According to PBEsol+DMFT, Hf2NbMn3 (P4/mmm, #123) has a maximum long-time d-shell magnetic moment in the paramagnetic phase of 1.424 μ_B, a largest instantaneous d-shell moment m_inst of 2.377 μ_B and a ratio of the quasiparticle effective mass to the band mass of 2.013.

According to PBEsol+DMFT, Fe-site Ag (AgFe) (next to 4 Fe and 4 Ge) in D03 Fe3Ge (x_Ag = 8.33%) has a maximum long-time d-shell magnetic moment in the paramagnetic phase of 2.370 μ_B and a largest instantaneous d-shell moment m_inst of 2.617 μ_B.

At the PBEsol+DMFT level, MgTaRuCo (F-43m, #216) shows a maximum long-time d-shell magnetic moment in the paramagnetic phase of 0.092 μ_B and a largest instantaneous d-shell moment m_inst of 1.403 μ_B.

According to PBEsol+DMFT, Mg substituting for V in ZnV2O4 (I41/amd) (1 in 8) has a maximum long-time d-shell magnetic moment in the paramagnetic phase of 1.909 μ_B and a largest instantaneous d-shell moment m_inst of 2.176 μ_B.